Calculated properties

With HSEsol, we obtain for hexagonal perovskite Ba5Ta4O15 a theoretical band gap of 4.4 eV. In the lab, it shows an optical gap of 3.97 eV (hexagonal layered perovskite, powder, 298 K, UV-vis diffuse reflectance). With HSE06 hybrid DFT, we obtain for Lu2CrO6 [I-42m] a theoretical band gap of 3.7 eV. With HISS, we obtain for Hf2ZrWN4 [Pmm2] a theoretical band gap of 0.0 eV. With r2SCAN meta-GGA, we obtain for LiAcSbH [P3m1] a theoretical band gap of 1.8 eV. Calculations on Ti2W2C3 [Imm2] with r2SCAN meta-GGA yield a theoretical band gap of 0.0 eV. With LDA (VWN), we obtain for Fe4ZrSi3 [P4/mmm] a theoretical band gap of 0.0 eV. With HSE06 hybrid DFT, we obtain for Pb2SnBr6 [R-3m] (under 4 GPa pressure) a theoretical band gap of 2.6 eV. Calculations on L12 FePd3 [Pm-3m] (at 2.5 GPa) with PBEsol+DMFT yield a theoretical band gap of 0.0 eV. Experiment gives FePd3 (Pm-3m) at ambient pressure a band gap of 0 eV (a metal, no gap). Calculations on RbCu3SSe [P3m1] with HSE06 hybrid DFT yield a theoretical band gap of 2.7 eV. With HSE06 hybrid DFT, we obtain for ordered Mg0.4Zn0.6Se [R3m] a theoretical band gap of 2.6 eV. Calculations on SrMg2Bi2 [I4/mmm] (-2% biaxial strain parallel to (001)) with QSGW yield a theoretical band gap of 0.5 eV. Calculations on zincblende Si0.5Ge0.5 (+3.6% [001]/[110] shear strain) with r2SCANh yield a theoretical band gap of 1.0 eV. When Si0.5Ge0.5 (alloy, amorphous) is measured, the optical gap is 1.43 eV (film, hydrogenated a-Si,Ge:H, about 50 at.% Ge, magnetron sputtered, Tauc plot).